First-principles data

ordered CaAl1.5Ga2.5 (Amm2) / PBEsol / volume per atom 20.2 A^3/atom
KRuBi2O6 (R3) / TM / net magnetization 0.30 μ_B/atom
In4Al2SbAs5 (P3m1) / PBEsol / elastic stiffness coefficient c44 22.27 GPa / ν_VRH 0.300 / theoretical Vickers hardness (Hv, empirical model) 3.950 GPa / longitudinal sound velocity vl (polycrystalline) 4.235 km/s / transverse sound velocity vt of the polycrystalline aggregate 2.265 km/s / Debye temperature from elastic wave velocities 249.8 K
Ti2Co5NiAl4 (I4/mmm) / r2SCAN / calculated Eg 0.00 eV
Na2La2SbCl5 (I4/mmm), P = 1 GPa / evGW@r2SCAN / calculated min. direct gap 0.230 eV
Pb6S2SeTe3 (C2/m), -0.75% (001) biaxial strain / SevenNet-0 (machine-learned potential) / E_strain 0.520 meV per atom / ⟨σ∥⟩ (tension positive) -0.346 GPa
OsGaO4 (P21/c) / r2SCAN / heat of formation -1.45 eV per atom
SnH3Cl (Cmc21) / DD-RSH-CAM / calculated Eg 7.56 eV
Mn2AlInN (P4/mmm) / SevenNet-l3i5 (machine-learned potential) / incompressibility 103 GPa
In5GaAs2Sb4 (Cm), +1% biaxial strain in the (010) plane, other dimensions held / optPBE-vdW / E_strain 1.878 meV per atom / ⟨σ∥⟩ (tension positive) 0.905 GPa
MgGa2SnN4 (Pmm2) / PBEsol / softest optical mode frequency at q = 0 (negative if unstable) 127.2 cm^-1
LuCl3 (Pmmn) / optPBE-vdW / volume per atom 27.5 A^3/atom